CuVO<sub>2</sub> in R-3m, temperature: 300 by Boltzmann equation in PET-OMat, on a structure that the potential relaxed and DFT didn't -> MLIP-BTE ⟨κ<sub>lat</sub>⟩ at 300 K 16.73 W/mK, maximum directional lattice thermal conductivity κ<sub>lat</sub> at T = 300 K (BTE with MLIP force constants) 23.08 W/mK, lattice contribution to the thermal conductivity at 300 K, minimized over direction (Boltzmann equation, ML interatomic potential) 13.55 W/mK, lattice thermal conductivity anisotropy ratio κ<sub>max</sub>/κ<sub>min</sub> at 300 K (BTE, machine-learned potential) 1.70, mean phonon thermal conductivity κ<sub>ph</sub> at 300 K for isotopically pure material (Boltzmann transport, machine-learned force field) 16.82 W/mK, mean frequency-normalised phonon linewidth at 300 K from MLIP-based Boltzmann transport 6.56 %
Ag<sub>5</sub>Mn<sub>4</sub>Ga<sub>5</sub>CrTe<sub>15</sub> in Cm, temperature: 300 by Boltzmann equation in PET-OMat, on a structure that the potential relaxed and DFT didn't -> MLIP-BTE ⟨κ<sub>lat</sub>⟩ at 300 K 1.46 W/mK, mean phonon thermal conductivity κ<sub>ph</sub> at 300 K for isotopically pure material (Boltzmann transport, machine-learned force field) 1.47 W/mK, mean frequency-normalised phonon linewidth at 300 K from MLIP-based Boltzmann transport 2.65 %, fraction of the scattering of heat-carrying phonons arising from four-phonon (4ph) processes at 300 K in a Boltzmann transport calculation with a machine learning interatomic potential (MLIP) 23.3 %, phonon mean-free-path at a normalised accumulated thermal conductivity of 0.5 at 300 K (Peierls–Boltzmann equation, ML interatomic potential) 46.5 nm
TlCu<sub>2</sub>VTe<sub>4</sub> in Cc, temperature: 300 by Boltzmann equation in PET-MAD, on a structure that the potential relaxed and DFT didn't -> MLIP-BTE ⟨κ<sub>lat</sub>⟩ at 300 K 0.21 W/mK, maximum directional lattice thermal conductivity κ<sub>lat</sub> at T = 300 K (BTE with MLIP force constants) 0.34 W/mK, lattice contribution to the thermal conductivity at 300 K, minimized over direction (Boltzmann equation, ML interatomic potential) 0.11 W/mK, lattice thermal conductivity anisotropy ratio κ<sub>max</sub>/κ<sub>min</sub> at 300 K (BTE, machine-learned potential) 3.15, mean phonon thermal conductivity κ<sub>ph</sub> at 300 K for isotopically pure material (Boltzmann transport, machine-learned force field) 0.21 W/mK, mean frequency-normalised phonon linewidth at 300 K from MLIP-based Boltzmann transport 7.69 %
NaCd<sub>2</sub>InO<sub>4</sub> in C222<sub>1</sub>, temperature: 300 by Boltzmann equation in PET-MAD, on a structure that the potential relaxed and DFT didn't -> MLIP-BTE ⟨κ<sub>lat</sub>⟩ at 300 K 4.37 W/mK, maximum directional lattice thermal conductivity κ<sub>lat</sub> at T = 300 K (BTE with MLIP force constants) 5.14 W/mK, lattice contribution to the thermal conductivity at 300 K, minimized over direction (Boltzmann equation, ML interatomic potential) 3.64 W/mK, lattice thermal conductivity anisotropy ratio κ<sub>max</sub>/κ<sub>min</sub> at 300 K (BTE, machine-learned potential) 1.41, mean phonon thermal conductivity κ<sub>ph</sub> at 300 K for isotopically pure material (Boltzmann transport, machine-learned force field) 4.38 W/mK, mean frequency-normalised phonon linewidth at 300 K from MLIP-based Boltzmann transport 3.56 %